According to DFT (LDA), 211 MAX phase Zr₂AlC has a near-Fermi-level density of states (DOS, window half-width ≈ 0.2 eV) of 0.346 states/eV per atom.

According to hybrid DFT (HSE06), GeP (I4mm) (on the lattice of SnP) has a near-Fermi-level density of states (DOS, window half-width ≈ 0.2 eV) of 0.244 states/eV per atom and a mean magnitude of the group velocity on the Fermi surface of 13.70 10⁵ m/s.

At the DFT-PBEsol level, Al₂Si (P4/nmm, tetragonal) (fixed Mg₂Si cell) shows a near-Fermi-level density of states (DOS, window half-width ≈ 0.2 eV) of 0.530 states/eV per atom.

According to DFT (r2SCAN), VRh3 (Pm-3m) has a near-Fermi-level density of states (DOS, window half-width ≈ 0.2 eV) of 0.553 states/eV per atom, a mean magnitude of the group velocity on the Fermi surface of 5.095 10⁵ m/s, an orientationally averaged unscreened plasma frequency of 5.670 eV and an orientation-averaged ρλ product of 9.365 10⁻¹⁶ Ω m².

At the DFT (r2SCAN) level, HfZr₂TiN₄ (Cmmm, orthorhombic) shows a near-Fermi-level density of states (DOS, window half-width ≈ 0.2 eV) of 0.386 states/eV per atom.

At the DFT (LDA) level, MgSc3O (Pm-3m) (+3% shear strain between [110] and [001]) shows a near-Fermi-level density of states (DOS, window half-width ≈ 0.2 eV) of 0.609 states/eV per atom, a strain energy of 3.758 meV atom⁻¹ and a shear component of the stress tensor of 2.334 GPa.

At the hybrid DFT (HSE06) level, Ti2CN (Pnnm) (on the lattice of Zr2CN) shows a near-Fermi-level density of states (DOS, window half-width ≈ 0.2 eV) of 0.301 states/eV per atom.

According to DFT-PBEsol, Cr3Si-type Nb₃Sb has a near-Fermi-level density of states (DOS, window half-width ≈ 0.2 eV) of 0.593 states/eV per atom.

According to LAK, AlB₄Sb₅ (R3m, rhombohedral) has a near-Fermi-level density of states (DOS, window half-width ≈ 0.2 eV) of 0.076 states/eV per atom.

According to DFT (LDA), Ti₄C₂GeZn (P6̄m2, hexagonal) (fixed Ti₄C₂GeSn cell) has a near-Fermi-level density of states (DOS, window half-width ≈ 0.2 eV) of 0.550 states/eV per atom.

At the OFR2 level, TaWV₂Ge₂ (P4mm, tetragonal) shows a near-Fermi-level density of states (DOS, window half-width ≈ 0.2 eV) of 0.688 states/eV per atom.

According to DFT-PBEsol, V₃Mo₅ (P4/mmm, tetragonal) (pressure: 12 GPa) (remark: doubtful: the average over energy may be far from the value at the Fermi level itself, and can even change the other way) has a near-Fermi-level density of states (DOS, window half-width ≈ 0.2 eV) of 0.537 states/eV per atom.